First-principles data

In vacancy near the interface of Al$_2$O$_3$ on cation-terminated In$_{0.5}$Ga$_{0.5}$As(001), site bound to 2 As and 3 O in In$_{0.5}$Ga$_{0.5}$As, 0.3 Å from interface 2, where its lower cation-terminated (001) face meets Al$_2$O$_3$
functional: DFT-HSE06
remark: one site in one model; one charge is only metastable; includes a wider rearrangement of the stack; this method missed its lab check
ε$_{vert}$(-2→-3) − E$_{VBM}$(In$_{0.5}$Ga$_{0.5}$As): 1.10 eV
E$_{relax}$ after vertical transition (-2 → -3): 0.30 eV
ε$_{vert}$(-3→-2) − E$_{VBM}$(In$_{0.5}$Ga$_{0.5}$As): 0.47 eV
E$_{relax}$ after vertical transition (-3 → -2): 0.34 eV
mass-weighted distortion ΔQ (-2/-3): 6.0 amu^½ Å